diffusion Monte Carlo on cohesion (with LDA's fixed nodes, against r²SCAN) run on Cs₃SI in Pnma, #62 finished: cohesive energy correction ΔE_coh from diffusion quantum Monte Carlo = 0.11 eV atom⁻¹
DFT (r2SCAN) run on Sc₂ZrTaN₅ in P6₃/mmc, #194 finished: average volume per atom = 12.2 A^3/atom
DFT (r2SCAN) run on Ti₃Nb₂Mn₆Zn in P-3m1, #164 (remark: the magnetic order is undecided) finished: net spin moment = 0.00 Bohr magnetons per atom
DFT (r2SCAN) run on Rb₂CdOF₂ in Immm, #71 finished: ρ_calc = 4.64 g/cm^3, formation energy with respect to competing phases = 190 meV atom⁻¹, cohesive energy = 3.32 eV atom⁻¹
r²SCAN+rVV10 run on MgAl2(CN2)4 in R-3m, (10-11) surface (remark: may be polar) finished: surface formation energy = 0.72 J/m^2
r²SCAN+rVV10 run on KTl₂Fe₃O₆ in P2₁, #4 finished: net spin moment = 0.00 Bohr magnetons per atom
r²SCAN+U run on Mg₆Mo₂O₉ in C2/m, #12 finished: maximum magnetic moment on an individual atom = 1.67 Bohr magnetons, μ0M = 0.00 T
r²SCAN+rVV10 run on Si₂CO₆ in I4₁/a, #88 finished: formation enthalpy = -2.48 eV atom⁻¹
r²SCANh run on Sr3Nb2O8 in C2/m, no spin finished: calculated VBM–CBM gap = 5.75 eV
DFT (r2SCAN) run on Ta2ON2 in Pmn21 finished: ρ_calc = 11.75 g/cm^3, formation energy with respect to competing phases = 42 meV atom⁻¹, cohesive energy = 7.47 eV atom⁻¹, D(EF) = 0.01 per eV per atom
DFT (r2SCAN) run on Ti₃Cr₃Ge₂Si (21-30) surface in P-62m, #189 finished: surface formation energy = 2.30 J/m^2
a photovoltaic cell's simulation (drift-diffusion, with HSE06's gap and AMSET on r²SCAN's bands) run on MgIn₂SnP₄ in I-42m, #121, light: sun, lifetime: 1, gap: HSE06, bands: semilocal finished: PCE under solar illumination = 17.7 %, PV cell open circuit voltage under solar irradiation = 1.12 V, short-circuit current per unit incident power under solar illumination = 190 mA/W, fill factor (FF) under sunlight = 83 %
r²SCAN+rVV10 run on CsSb in P212121, (102) surface finished: surface formation energy = 0.32 J/m^2
r²SCAN+rVV10 run on PtCu₂P₂ in Cmmm, #65 finished: ρ_calc = 7.86 g/cm^3, formation energy with respect to competing phases = 423 meV atom⁻¹, cohesive energy = 4.35 eV atom⁻¹, D(EF) = 0.40 per eV per atom
r²SCAN+D4 run on LiGa₃GeBiSb in P3m1, #156 finished: bulk elastic modulus = 52 GPa
DFT (r2SCAN) run on Ag3B2 in P-3 finished: ρ_calc = 8.63 g/cm^3, formation energy with respect to competing phases = 130 meV atom⁻¹, cohesive energy = 4.07 eV atom⁻¹, D(EF) = 0.19 per eV per atom